Calculated properties

Q: What does r2SCAN on r2SCAN+rVV10 geometries give for a surface Si atom (bonded to Si and Ge, and to 2 O of the adsorbate; 0.4 Å below the adsorbate-free surface's top heavy atom) beside reacted H2O2 (split into OH (on Ge and Si) and OH (on Si)) on clean p(2×2)-reconstructed Si₀.₅Ge₀.₅(100) surface with asymmetric dimers (coverage 0.82 per nm²) (remark: one random arrangement of the alloy; other products may be lower)?
A: The ground-state Bader charge of Si is 1.51 e and the Bader atomic charge q(Si) in the core-hole final state, hole charge counted is 1.02 e.

Task: estimate the r2SCAN on r2SCAN+rVV10 geometries result for a surface Si atom (bonded to 3 N, and to C of the adsorbate; 0.2 Å below the adsorbate-free surface's top heavy atom; one of 2 alike) beside adsorbed MgCp2 (with a ligand detached from its metal) on bare β-Si3N4(0001) (coverage 0.67 per nm²) (remark: the surface is metastable, as it has a lower form; partly dissociated, with a bond stretched by over 18%; at best metastable, as a reacted form is lower).
Answer: ground-state Bader charge of Si 2.96 e, Bader atomic charge q(Si) in the core-hole final state, hole charge counted 2.58 e and range (max − min) of Si 2p3/2 shifts over like atoms in the initial-state approximation 0.06 eV

Task: estimate the r2SCAN on r2SCAN+rVV10 geometries result for a surface Si atom (bonded to H and 2 Si, and to O of the adsorbate; 1.6 Å below the adsorbate-free surface's top heavy atom) beside reacted N2O (split into N2 (with no bond to the surface) and O (on Si)) on Si(100)-(2×1), with one NH2 and one H on each dimer, and every NH2 on the same side of the row (coverage 0.85 per nm²) (remark: other products may be lower).
Answer: ground-state Bader charge of Si 1.49 e and Bader atomic charge q(Si) in the core-hole final state, hole charge counted 0.49 e